DFT results

[GGA-PBE] Cu2PtCo (P2/m), cell parameters taken from CoPtNi2: magnetic moment per atom = 0.43 μ_B/atom